Computed values

MgC<sub>4</sub>O<sub>4</sub> (space group C2/m)
functional: r2SCAN meta-GGA
calculated direct band gap: 2.31 eV

Lu<sub>5</sub>YNiCu<sub>3</sub> (space group P4mm)
functional: r2SCAN meta-GGA
volume: 21.1 Å³/atom